trigonal LiBaLaCl₆ (P3̄1c) by r²SCAN+rVV10 => energy above the ground-state hull 112 meV atom⁻¹, cohesive energy Ec 4.42 eV atom⁻¹, volumetric mass density 3.02 g/cm^3
ScIrSi (Pnma) by r²SCAN => computed electronic band gap Eg with SOC included 0.00 eV
rhombohedral Cu₃Pt₃S₈ (R3̄m) by r²SCAN => magnetic moment 0.0 μ_B/atom
tetragonal ZrNbGe (P4/nmm) by r²SCAN => atomic volume 19 Å^3/atom
monoclinic UGe₃S₆ (P2₁/m) by r²SCAN+rVV10 => atomic volume 23 Å^3/atom
Fe3InSnS2 (R-3m) by r²SCAN => magnitude of ms(Fe) with SOC 2.47 μB, net spin magnetic moment including spin–orbit interaction 7.03 μB per formula unit
tetragonal UAu₂Sn (I4/mmm) by r²SCAN => largest sphere-integrated spin magnetic moment 2.48 μB
tetragonal Pd₅TlAs (P4/mmm) by r²SCAN => Fermi-level density of states 0.15 per eV per atom